Simulation summary

EtOH adsorbed on bare α-quartz SiO2(0001), closed by siloxane bridges (coverage 0.70 per nm², intact) was studied in r2SCAN+rVV10, where its shortest nonbonded H···O distance between adsorbate H and surface O equals 2.36 angstrom.